Calculated properties

formula; symmetry; system; functional; result
CrScGe2; Cmcm; -; PET-OMat-S (machine-learned potential); lowest q = 0 optical phonon frequency ν_opt (minus sign if imaginary) -46.97 cm-1
CuW; P4/mmm; -2% biaxial strain in the (001) plane; DFT (PBEsol); lowest q = 0 optical phonon frequency ν_opt (minus sign if imaginary) 151.7 cm-1
Ge2Si; I-4m2; -2% biaxial strain in the (110) plane; PET-MAD-S 1.6 (machine-learned potential); lowest q = 0 optical phonon frequency ν_opt (minus sign if imaginary) 84.69 cm-1
SnHfO4; P-4m2; on the lattice of HfTiO4; CHGNet 0.3.0 (machine-learned potential); lowest q = 0 optical phonon frequency ν_opt (minus sign if imaginary) -112.5 cm-1
hexagonal CsMgCl3; P63/mmc; -; DFT (PBE); "lowest q = 0 optical phonon frequency ν_opt (minus sign if imaginary) 30.06 cm-1; direction-averaged optical dielectric constant 2.624; n_avg (long-wavelength limit, mean over directions) 1.620; birefringence Δn (n_e − n_o) 0.017"
In4PAsSb2; P3m1; -; PET-MAD-S 1.6 (machine-learned potential); lowest q = 0 optical phonon frequency ν_opt (minus sign if imaginary) 32.30 cm-1
CdSb-type zinc monoantimonide; -; +2% uniaxial strain along [100], other dimensions held; MACE-MPA-0+D3(BJ) (machine-learned potential); lowest q = 0 optical phonon frequency ν_opt (minus sign if imaginary) 36.09 cm-1
Li2Be2GeS; P4mm; -; SevenNet-0 (machine-learned potential); lowest q = 0 optical phonon frequency ν_opt (minus sign if imaginary) -216.6 cm-1
Al3RhIr2; P4/mmm; -; PET-OMat-S (machine-learned potential); lowest q = 0 optical phonon frequency ν_opt (minus sign if imaginary) 90.33 cm-1
Ge5Si; Imm2; -; GFN1-xTB (tight binding); lowest q = 0 optical phonon frequency ν_opt (minus sign if imaginary) 65.80 cm-1
ThNi2Ge2; I4/mmm; -; DFT (PBEsol); lowest q = 0 optical phonon frequency ν_opt (minus sign if imaginary) 40.46 cm-1
Nb2TaP3; Cm; -; PET-OMat-S (machine-learned potential); lowest q = 0 optical phonon frequency ν_opt (minus sign if imaginary) 116.0 cm-1